Relaxed structures from a DFT study of F on O's site next to P on Si's site in Si2N2O (Cmc21)

They can include metastable forms, forms that only their symmetry keeps from distorting, and reference structures, such as a clean host or a free molecule. Many lattices were held, and may come from another functional. Learned potentials proposed many of the starting structures, and made any amorphous part.

A supercell with the defect (1 F, 64 N, 31 O, 1 P and 63 Si atoms, charge -1, net moment 1 μB), relaxed in HSE06:
160
Lattice="4.4423 8.2515 -9.7118 -4.4423 -8.2515 -9.7118 -13.327 -2.7505 0" pbc="T T T"
N -1.968 -0.685 -18.672
Si -11.765 -3.581 -16.981
Si -10.469 -0.832 -16.998
Si -7.316 -0.838 -16.988
Si -1.59 -0.821 -17
O -13.344 -3.895 -16.756
O -8.897 -1.156 -16.762
N -2.513 -2.07 -16.256
N -1.963 0.694 -16.264
N -11.392 -2.068 -16.241
N -6.423 -2.104 -16.233
N -6.912 0.654 -16.222
Si -7.316 -4.692 -14.568
Si -11.755 -1.923 -14.566
Si -6.055 -1.942 -14.569
Si -2.91 -1.926 -14.592
Si -10.448 0.834 -14.576
Si -7.301 0.819 -14.571
Si -1.598 0.837 -14.591
Si -10.465 -4.672 -14.54
O -0.016 1.117 -14.351
O -8.882 -4.375 -14.342
O -4.482 -1.652 -14.343
O -8.876 1.149 -14.326
N -10.834 -6.174 -13.771
N -11.322 -3.393 -13.805
N -6.413 -3.444 -13.804
N -2.488 -3.42 -13.822
N -10.843 -0.66 -13.823
N -6.947 -0.69 -13.8
N -2.088 -0.632 -13.847
N -6.392 2.061 -13.794
N -2.491 2.09 -13.818
O -13.397 -3.856 -12.271
Si -10.462 -0.814 -12.152
Si -1.632 -0.811 -12.204
Si -10.5 -6.299 -12.058
Si -7.336 -6.323 -12.133
Si -6.01 -3.575 -12.144
Si -2.859 -3.576 -12.149
Si -11.812 -3.539 -12.139
Si -7.316 -0.833 -12.131
Si -6.021 1.918 -12.13
Si -2.872 1.925 -12.149
Si -1.57 4.665 -12.142
Si 1.579 4.674 -12.148
O -8.907 -6.593 -11.881
O -4.435 -3.886 -11.916
O -8.889 -1.144 -11.899
O -4.445 1.611 -11.898
O 0.006 4.344 -11.913
N -15.288 -7.58 -11.386
N -11.389 -7.599 -11.357
N -6.908 -4.824 -11.38
N -6.385 -2.072 -11.375
N -2.482 -2.07 -11.393
N -11.416 -2.017 -11.411
N -10.809 0.7 -11.392
N -6.931 0.671 -11.369
N -1.968 0.673 -11.39
N -6.404 3.422 -11.371
N -2.493 3.424 -11.385
N 1.941 6.182 -11.389
N -10.998 -4.824 -11.349
P -12.01 -4.653 -9.924
Si -16.221 -10.193 -9.707
Si -14.927 -7.458 -9.709
Si -11.756 -7.475 -9.668
Si -6.042 -7.434 -9.717
Si -7.224 -4.661 -9.711
Si -11.764 -1.941 -9.726
Si -5.978 -1.91 -9.71
Si -2.837 -1.918 -9.719
Si -10.453 0.814 -9.714
Si -7.304 0.82 -9.699
Si -1.567 0.826 -9.723
Si -6.022 3.572 -9.701
Si -2.874 3.56 -9.713
Si -1.575 6.295 -9.706
Si 1.57 6.314 -9.716
O -4.468 -7.132 -9.49
O -4.409 -1.566 -9.489
O -8.878 1.131 -9.459
O -0.01 1.198 -9.492
O -4.447 3.895 -9.475
O -0.001 6.613 -9.474
O -13.359 -7.297 -9.445
F -8.738 -4.27 -9.45
N -6.934 -6.174 -8.96
N -6.302 -3.428 -8.954
N -2.491 -3.431 -8.962
N -10.837 -0.686 -8.958
N -1.921 -0.679 -8.953
N -2.516 2.049 -8.961
N -1.935 4.781 -8.956
N 1.958 4.813 -8.961
N -11.377 -8.998 -8.941
N -15.346 -8.943 -8.94
N -10.934 -6.212 -8.949
N -11.351 -3.404 -8.907
N -6.913 -0.683 -8.942
N -6.39 2.066 -8.941
N -6.949 4.807 -8.946
Si -10.492 -6.316 -7.347
Si -7.339 -6.314 -7.294
Si -11.714 -3.575 -7.256
Si -5.989 -3.573 -7.27
Si -2.851 -3.573 -7.286
Si -10.45 -0.828 -7.291
Si -7.3 -0.823 -7.271
Si -1.544 -0.825 -7.282
Si -6.018 1.926 -7.265
Si -2.871 1.909 -7.286
Si -1.575 4.654 -7.282
Si 1.575 4.666 -7.292
O -8.903 -6.619 -7.059
O -13.304 -3.88 -7.01
O -4.42 -3.892 -7.01
O -8.874 -1.138 -7.05
O -4.444 1.604 -7.033
O 0.003 4.346 -7.044
N -15.261 -7.567 -6.535
N -10.848 -4.84 -6.5
N -6.934 -4.809 -6.535
N -11.351 -2.064 -6.506
N -6.379 -2.067 -6.521
N -2.477 -2.066 -6.533
N -10.824 0.682 -6.53
N -6.928 0.68 -6.505
N -1.946 0.675 -6.524
N -6.405 3.427 -6.509
N -2.484 3.408 -6.525
Si -7.316 -4.661 -4.862
Si -2.861 -1.921 -4.864
Si -10.452 0.829 -4.857
Si -1.569 0.826 -4.853
Si -10.461 -4.689 -4.85
Si -11.746 -1.925 -4.846
Si -6.01 -1.916 -4.847
Si -7.297 0.837 -4.826
O -8.887 -4.351 -4.609
O -4.433 -1.601 -4.621
O -8.88 1.136 -4.61
O 0.004 1.146 -4.613
N -11.375 -3.435 -4.088
N -6.387 -3.427 -4.101
N -2.486 -3.424 -4.107
N -10.838 -0.674 -4.092
N -6.93 -0.682 -4.088
N -1.942 -0.682 -4.102
N -2.497 2.06 -4.092
Si -11.758 -3.583 -2.422
Si -10.458 -0.835 -2.424
Si -7.311 -0.834 -2.415
Si -1.582 -0.826 -2.429
O -13.335 -3.889 -2.18
O -8.888 -1.172 -2.199
N -11.382 -2.078 -1.664
N -6.391 -2.089 -1.669
N -1.979 0.674 -1.674
